formula  space group  system  experimental value  method  remark  result
Sr$_{3}$Nb$_{2}$O$_{8}$  #166  -  -  mBJ  -  hole effective mass (harmonic mean over directions) 2.815 m_0
Co$_{6}$PtNi$_{2}$  #164  -  -  HSE06  doubtful: the run may have ended in a false, metastable or unconverged electronic or spin state  density of states N(E) averaged over approximately E$_{F}$ ± 0.2 eV 0.458 states/eV per atom; degree of spin polarisation around E$_{F}$ -49.99 %; maximum local spin moment 2.179 Bohr magnetons
Sc$_{2}$Ir  #140  -  -  vdW-DF2  doubtful: it includes the strain energy of another functional's geometry  ΔE$_{f}$ -0.86 eV/atom
C16H12N8Se2  P-1  -  -  LDA  doubtful  average electron effective mass 5.60 m_0
C$_{2}$H$_{6}$N$_{10}$S$_{2}$  #2  +1% (001) biaxial strain  -  r2SCAN+D3(BJ)  -  theoretical lowest direct bandgap 2.535 eV
Co4PdMn  Cm  -  -  MACE-MPA-0 (machine-learned potential)  -  bulk modulus K 144 GPa
LaYNi4Ga2  P-6m2  +1.2% biaxial strain in the (0001) plane  -  TPSS  -  density of states N(E) averaged over approximately E$_{F}$ ± 0.2 eV 0.653 states/eV per atom
NiTa2O6  P-421m  -  -  mBJ  -  magnetic moment per atom 0.22 μB/atom
SiSSe  #25  -  -  RPA@r2SCAN  -  ΔE$_{f}$ -0.63 eV/atom
Na$_{2}$ScPSe$_{2}$S$_{2}$  #10  -  -  optPBE-vdW  -  ΔE$_{f}$ -1.09 eV/atom
C$_{18}$H$_{10}$Cl$_{2}$O$_{2}$Te$_{2}$  #2  -  -  r2SCAN+rVV10  -  average electron effective mass 2.83 m_0
Hf$_{4}$O  #221  -  -  SCAN+rVV10  -  ΔE$_{f}$ -1.18 eV/atom
XeC$_{2}$O$_{4}$F$_{2}$  #12  -  -  HSE12  -  theoretical lowest direct bandgap 5.431 eV
Ga$_{2}$AsSb  #39  -  GaAs0.5Sb0.5 (alloy, F-43m): band gap 0.81 eV  BEEF-vdW  doubtful: the gap is so narrow that the bands may be crossed or inverted  theoretical bandgap energy 0.03 eV
AlPO4  P6222  -  -  TASK  -  average electron effective mass 0.57 m_0
Sc4Sb2Se9  Cm  -  -  r2SCAN+D3(BJ)  -  mean Sc-site bond distance (CN = 6) 2.728 Å